Computed values

Within DFT-r2SCAN, Zn<sub>2</sub>SnO<sub>4</sub> (P<sub>4122</sub>), with 6.25% of Zn replaced by Ce (1.5 × 10^21 cm^-3) (periodic array of neutral dopants, site beside 4 O, at the undoped r2SCAN lattice, a competing form, moved to the site beside 6 O, site symmetry 2) (remark: not checked against measurements) is found to have an energy difference from the preferred form (site symmetry 2) of 0.85 eV, an average Ce nearest-neighbor distance of 2.326 Å, a min. NN distance of Ce of 2.229 Å, a d<sub>max</sub>(Ce–NN) of 2.433 Å, a Ce displacement from the substitutional site of 0.23 Å and a total moment μ<sub>tot</sub> per dopant of 0.94 μB.